Calculated properties

formula, case, functional, remark, energy per atom relative to the bulk metal [eV], binding energy per atom against free atoms (positive if bound) [eV]
2-atom Ni cluster adsorbed on Si(111) whose top Si atoms each carry one CH3, "lowest total energy among the structures sampled, no cluster-surface reaction", PBEsol, the same calculation in r2SCAN+rVV10 missed its lab check; may include a change of the surface itself; an atom lies within the surface, 1.20, 4.26